First-principles data

HSE gives Pb at the Sn position (PbSn) in D019 Ti3Sn (space group No. 194) (1 in 6) (remark: doubtful: it includes the strain energy of another functional's geometry) a substitution energy of 0.90 eV.